At the r²SCAN level, a Ge(Si) center in hexagonal GaTi₆Si (space group P6̄m2, No. 187) (1 in 6) shows a lattice constant a of 5.661 angstrom, a lattice parameter c of 4.566 angstrom, an average bond length at the dopant site (12 nearest neighbors) of 2.824 angstrom and a ΔV/V (per-atom volumes) of 0.278 %. According to r²SCAN, rhombohedral AuCu₃Ir₄Ba₈ (space group R3m, No. 160) has a DOS within ~0.4 eV of EF of 0.632 states/eV per atom and a mixing energy relative to Ba₂IrCu and Ba₂IrAu in the R3m structure of 0.351 meV atom⁻¹.